Calculated properties

Calculations on the initial uptake of tricarbonyl(trimethylenemethane)ruthenium with no inhibitor on H-terminated Si(100)-(2×1) (one H per dimer atom) vs. a-SiO$_{2}$ (4.1 OH/nm²) (precursor pressure of 10 Pa) with transition-state theory on rev-vdW-DF2//r2SCAN+rVV10 (no better than guessing on published processes) (remark: this method missed its lab check on sticking probabilities; first steps on ideal surfaces, not a film's selectivity; one patch of a glass that a learned potential made; the limits are for a further step that takes 1 s or no time; the reference surface relaxed to a lower form; the slab has a lower form; this approach missed its lab check on selectivity; uptake on H-terminated Si is rough) yield a lower limit of log10 of the uptake rate on H-terminated Si over that on SiO2 (250 °C) of -6.9, a lower limit of log10 of the uptake rate on H-terminated Si over that on SiO2 (350 °C) of -6.5, a upper limit of log10 of the uptake rate on H-terminated Si over that on SiO2 (250 °C) of -4.6 and a upper limit of log10 of the uptake rate on H-terminated Si over that on SiO2 (350 °C) of -1.4.